* amorphous (TiO₂)₀.₆₂₁(Nb₂O₅)₀.₁₄₉(WO₃)₀.₂₃: r2SCAN+rVV10 (remark: a learned potential made the glass) ρ 4.582 g/cc, Young's modulus (Y) 81.126 GPa, mean cationic coordination number ⟨CN⟩ 5.423, bond length (mean) 1.914 Å, formation energy per atom -2.902 eV atom⁻¹
* amorphous In₁₀Ge₁₈Te₈S₆₄: r2SCAN (remark: a learned potential made the glass) static dielectric constant 10.543
* amorphous Ge₁₄As₁₆Se₇₀: r2SCAN+rVV10 (remark: a learned potential made the glass) mean Z*_As 1.83 e, mean Z*_Ge 2.47 e, mean Z*_Se -0.91 e
* amorphous (Al₂O₃)₀.₂₆₆(ZrO₂)₀.₃₂₉(SiO₂)₀.₃₁₆(TiO₂)₀.₀₈₉: r2SCAN with HSE06's shift (remark: a learned potential made the glass) calculated Tauc band gap 4.690 eV, refractive index at a wavelength of 633 nm 1.803
* amorphous Sb40Ge24Se36: r2SCAN+rVV10 (remark: a learned potential made the glass; this method failed its lab check; its conductivities tend to be low) 100 K thermal conductivity by the Allen-Feldman (AF) method 0.144 W/mK, 150 K thermal conductivity by the Allen-Feldman (AF) method 0.151 W/mK, 200 K thermal conductivity by the Allen-Feldman (AF) method 0.154 W/mK, 250 K thermal conductivity by the Allen-Feldman (AF) method 0.155 W/mK, 400 K thermal conductivity by the Allen-Feldman (AF) method 0.157 W/mK, 500 K thermal conductivity by the Allen-Feldman (AF) method 0.157 W/mK
* amorphous Ge₂₈Te₂₃Se₄₉: r2SCAN+rVV10 (remark: a learned potential made the glass; this method failed its lab check; its conductivities tend to be low) 100 K thermal conductivity by the Allen-Feldman (AF) method 0.122 W/mK, 150 K thermal conductivity by the Allen-Feldman (AF) method 0.129 W/mK, 200 K thermal conductivity by the Allen-Feldman (AF) method 0.132 W/mK, 250 K thermal conductivity by the Allen-Feldman (AF) method 0.134 W/mK, 400 K thermal conductivity by the Allen-Feldman (AF) method 0.136 W/mK, 500 K thermal conductivity by the Allen-Feldman (AF) method 0.136 W/mK
* amorphous In36Zn36Sn28 oxide: r2SCAN+rVV10 (remark: a learned potential made the glass; this method failed its lab check; its conductivities tend to be low) 100 K thermal conductivity by the Allen-Feldman (AF) method 0.444 W/mK, 150 K thermal conductivity by the Allen-Feldman (AF) method 0.579 W/mK, 200 K thermal conductivity by the Allen-Feldman (AF) method 0.671 W/mK, 250 K thermal conductivity by the Allen-Feldman (AF) method 0.734 W/mK, 400 K thermal conductivity by the Allen-Feldman (AF) method 0.830 W/mK, 500 K thermal conductivity by the Allen-Feldman (AF) method 0.858 W/mK
* amorphous Hf50Zr29Y21 oxide: r2SCAN+rVV10 (remark: a learned potential made the glass; this method failed its lab check; its conductivities tend to be low) 600 K thermal conductivity by the Allen-Feldman (AF) method 1.02 W/mK
* amorphous As₄₈Se₅₂: r2SCAN+rVV10 (remark: a learned potential made the glass; this method failed its lab check; its conductivities tend to be low) 600 K thermal conductivity by the Allen-Feldman (AF) method 0.156 W/mK
* amorphous La50Te50 oxide: r2SCAN+rVV10 (remark: a learned potential made the glass) ρ 5.677 g/cc, Young's modulus (Y) 50.382 GPa, mean cationic coordination number ⟨CN⟩ 5.556, bond length (mean) 2.326 Å, formation energy per atom -2.409 eV atom⁻¹
* amorphous Ge₂₉Se₄₆S₂₅: r2SCAN+rVV10 (remark: a learned potential made the glass) electronic dielectric constant 5.49, static dielectric constant 7.40
* amorphous Si₁₀C₈₅H₅ (at.%, mass density 2.803 g cm⁻³): r2SCAN+rVV10 (remark: a learned potential made the glass) harmonic heat capacity at 500 K 1.19 J/(g K), harmonic heat capacity at 600 K 1.35 J/(g K)